Calculated properties

KNiGeO4 (Cc)
functional: r²SCAN
total magnetic moment per atom: 0.00 μB per atom

trigonal Nb2W2S3Se5 (P3m1)
functional: r²SCAN
calculated energy band gap: 0.00 eV

Mg6Sb3As (R-3m), at 2 GPa
functional: TPSS
mean atomic volume: 26.7 Å³/atom

monoclinic Ge8Si7C (Cm), -0.8% [001] uniaxial strain
functional: PBE+D3
calculated energy band gap: 0.00 eV

tin selenide, two-dimensional crystal, in-plane εxx = εyy = +1%
functional: WC
electron affinity χ: 3.64 eV

rhombohedral CuZn4O5 (R3m)
functional: GGA-PBE
total magnetic moment per atom: 0.05 μB per atom

tetragonal Tl2InSbS4 (P-42m)
functional: r²SCAN
remark: doubtful: it includes the strain energy of another functional's geometry
relative energy E_rel (reference: I-42m ordering): 0.537 meV per atom

tetragonal Mn3Co3Ni4 (P4mm)
functional: MACE-MPA-0 (machine-learned potential)
frequency of the lowest Γ-point optical mode (negative values denote imaginary frequencies): 67.01 cm^-1

VFeBr6, two-dimensional crystal
functional: r²SCAN
work function: 6.08 eV

IrPtNi2Si4 (Pm), +1.2% biaxial strain in the (100) plane
functional: GGA-PBEsol
mean atomic volume: 13.5 Å³/atom

Mg2Pd3O8 (P63mc)
functional: GGA-PBEsol
ρ: 5.736 g/cm³
average distance from each atom to its closest neighbor: 1.981 angstrom
lattice parameter a: 6.054 angstrom
unit-cell parameter c: 9.046 angstrom
Pd-site bond length averaged over the 6 nearest neighbours: 2.002 angstrom

tetragonal GdAu9Si2 (I4_1/amd)
functional: PBE+U
mean atomic volume: 18.9 Å³/atom